Simulation summary

- niobium monoxide, (110)-oriented film, ca. 10 Å thick, outermost niobium exchanged for tungsten: GGA-PBEsol density of states within about 0.2 eV of the Fermi level 0.622 states/eV per atom
- (110) inverse Heusler Fe2CoGe surface, 4.0 Å thin film: HSE calculated band gap 0.00 eV
- Sn2Si5C6Ge in P1: GGA-PBEsol density of states within about 0.4 eV of the Fermi level 0.097 states/eV per atom
- trigonal PoSbBr in #156, atomically thin sheet, number of layers: 1: PET-MAD-S 1.6+D3(BJ) (machine-learned potential) cleavage energy 0.39 J/m²